- InCrO3 (No. 148): r²SCAN+U In root mean square displacement (1D RMSD) at 0 K 0.032 Å, Cr root mean square displacement (1D RMSD) at 0 K 0.035 Å, O root mean square displacement (1D RMSD) at 0 K 0.052 Å
- HoCuIn (No. 189): r2SCAN meta-GGA Ho root mean square displacement (1D RMSD) at 0 K 0.035 Å, Cu root mean square displacement (1D RMSD) at 0 K 0.047 Å, In root mean square displacement (1D RMSD) at 0 K 0.038 Å
- InSbTe2 (No. 160): r²SCAN+rVV10 In root mean square displacement (1D RMSD) at 0 K 0.054 Å, Sb root mean square displacement (1D RMSD) at 0 K 0.045 Å, Te root mean square displacement (1D RMSD) at 0 K 0.044 Å
- MnAu2 (No. 139): r2SCAN meta-GGA Mn root mean square displacement (1D RMSD) at 0 K 0.045 Å, Au root mean square displacement (1D RMSD) at 0 K 0.035 Å
- LiBaB3S6 (No. 9): r2SCAN meta-GGA Li root mean square displacement (1D RMSD) at 0 K 0.100 Å, Ba root mean square displacement (1D RMSD) at 0 K 0.045 Å, B root mean square displacement (1D RMSD) at 0 K 0.065 Å, S root mean square displacement (1D RMSD) at 0 K 0.063 Å
- RbGd2CuS4 (No. 63): r2SCAN meta-GGA Rb root mean square displacement (1D RMSD) at 0 K 0.050 Å, Gd root mean square displacement (1D RMSD) at 0 K 0.035 Å, Cu root mean square displacement (1D RMSD) at 0 K 0.051 Å, S root mean square displacement (1D RMSD) at 0 K 0.052 Å
- TaW3 (No. 225): r2SCAN meta-GGA Ta root mean square displacement (1D RMSD) at 0 K 0.025 Å, W root mean square displacement (1D RMSD) at 0 K 0.025 Å
- BaSnS3 (No. 62): r²SCAN+rVV10 Ba root mean square displacement (1D RMSD) at 0 K 0.039 Å, Sn root mean square displacement (1D RMSD) at 0 K 0.038 Å, S root mean square displacement (1D RMSD) at 0 K 0.052 Å